Calculated properties

According to G0W0@ωB97X-D3(BJ)//ωB97X-D3(BJ), gaseous CS (name: carbon monosulfide) (remark: not checked against measurements) has a binding energy of occupied level 4 (counted from the highest, with levels of like energy grouped) of 25.9 eV.